DFT results

With rev-vdW-DF2, we obtain for I adatom on Si-terminated Mo5Si3(110) a shortest adsorbate-to-substrate I–Mo bond distance of 2.81 Å.